First-principles data

Formula & Symmetry & Case & Method & Remark & Result \\
\hline
ordered In$_{0.4}$Ga$_{0.6}$P$_{0.2}$As$_{0.8}$ & #8 & aluminum at the indium position (Al$_{In}$) (next to 3 As and 1 P), 1 in 6 & HSE06 & - & calculated widest gap near the Fermi level 1.173 eV; calculated gap between filled and empty levels 1.173 eV \\
S1 Se1 Ta1 & - & neutral selenium vacancy (V$_{Se}$) in a sheet, 36-atom cell & r2SCAN & doubtful & work function 5.6 eV \\
Ge1 S1 Y1 & #129 & (1 0 1) face, 6.9 Å film & PBEsol & - & electron affinity 4.4 eV \\
FePtAu4 & C2/m & - & EAM (force field) & - & volume 16 Å³/atom \\
Ca2MgO3 & Immm & (001) surface, 9.8 Å film & HSEsol & - & calculated smallest direct gap 3.219 eV \\
Mg2 Pd4 Sn3 & #12 & (1 1 0) face, 7.8 Å film & HSE12 & - & work function 3.9 eV \\
Cl1 I2 Sc1 & #12 & - & HISS & - & calculated smallest direct gap 3.563 eV \\
Heusler TiCo$_2$Al & - & (1 1 0) face, 4.1 Å film & PBEsol+SOC & - & work function 4.4 eV \\
Al3 Co1 Ni1 Rh1 & #156 & indium at the aluminum position (In$_{Al}$) (next to 6 Al, 3 Co, 2 Ni and 3 Rh), 11.1% In & MS-B86bl & - & density of states within about 0.4 eV of the Fermi level 0.330 states/eV per atom; spin polarisation near the Fermi level 26.43 %; net spin moment of the cell 4.301 μB; largest spin moment on one atom 1.089 μB \\
Nb2WMo2S10 & Cm & - & HSEsol & - & density of states within about 0.4 eV of the Fermi level 0.245 states/eV per atom \\
La9In3N2 & P-3m1 & Sn substituting for In (site 2 of 2), 1 in 6 & r2SCAN+rVV10+SOC & doubtful: it includes the strain energy of another functional's geometry & substitution energy -0.6 eV \\
Bi2 Pd5 Sr1 & #71 & - & PBEsol & without LO-TO splitting & top optical phonon 187 cm-1 \\